DFT results

HSE06@PBE run on CsRbGeF6(110) slab [No. 216], d_slab = 12.7 Å finished: calculated minimum direct energy gap = 8.096 eV
SevenNet-0 (machine-learned potential) run on CaMnSi [No. 129], Ga_Si, 1 of 8 replaced finished: substitution energy = 0.73 eV
r²SCAN run on WGe2 (tungsten digermanide) [No. 139], (001) slab, d_slab = 8.2 Å finished: workfunction = 4.63 eV
LDA run on WNbS2Se2 [No. 156], Sb_S (next to 3 W), 1 of 8 replaced (remark: doubtful: it includes the strain energy of another functional's geometry) finished: substitution energy = 2.40 eV